{"compound": "Ba3In2As2P2", "space_group": "C2", "method": "HLE17", "mean electron effective mass [electron masses]": 0.26}
{"compound": "Lu₂CN₂O₂", "space_group": "P6₃/mmc, No. 194", "method": "r2SCAN", "mean electron effective mass [electron masses]": 0.62}
{"compound": "Mg₂CuInS₄", "space_group": "I4̄2m, No. 121", "method": "LDA", "mean electron effective mass [electron masses]": 0.18}
{"compound": "ordered Rb₀.₅K₁.₅NaSb", "space_group": "P3m1, No. 156", "method": "r2SCAN-L", "mean electron effective mass [electron masses]": 0.15}
{"compound": "Li2BaAsP", "space_group": "I4mm", "method": "revTPSS", "remark": "doubtful: the gap is so narrow that the bands may be inverted", "mean electron effective mass [electron masses]": 0.37}
{"compound": "RbK₂P", "space_group": "Fm3̄m, No. 225", "method": "LDA", "mean electron effective mass [electron masses]": 0.12}
{"compound": "ordered Rb₀.₈K₀.₂H", "space_group": "R3̄m, No. 166", "method": "r2SCAN+SOC", "remark": "doubtful", "mean electron effective mass [electron masses]": 0.50}
{"compound": "Cs₃AuSeS", "space_group": "R3c, No. 161", "method": "HLE16", "mean electron effective mass [electron masses]": 0.56}
{"compound": "Sc3BiSe4Te2", "space_group": "Cm", "method": "optB88-vdW", "mean electron effective mass [electron masses]": 0.65}
{"compound": "Cu₂CdSnS₂Se₂", "space_group": "Fmm2, No. 42", "method": "HISS+SOC", "mean electron effective mass [electron masses]": 0.15}
{"compound": "GeSSe", "space_group": "P2₁/c, No. 14", "method": "r2SCAN+D3(BJ)", "mean electron effective mass [electron masses]": 0.69}
{"compound": "ordered Ba₀.₂Sr₀.₈Te", "space_group": "C2/m, No. 12", "method": "PBEsol+D3", "remark": "doubtful", "mean electron effective mass [electron masses]": 0.29}
{"compound": "HfTeH₂", "space_group": "R3m, No. 160", "method": "optB88-vdW", "mean electron effective mass [electron masses]": 0.30}
{"compound": "Li₂GaBO₄", "space_group": "I4̄, No. 82", "method": "SCAN+rVV10", "mean electron effective mass [electron masses]": 0.55}
{"compound": "IrTeI", "space_group": "P3m1, No. 156", "method": "r2SCAN+D3(BJ)", "remark": "doubtful: two programs disagree under rev-vdW-DF2", "mean electron effective mass [electron masses]": 0.55}
{"compound": "Cu₂O₃", "space_group": "Fdd2, No. 43", "method": "r2SCAN", "mean electron effective mass [electron masses]": 1.14}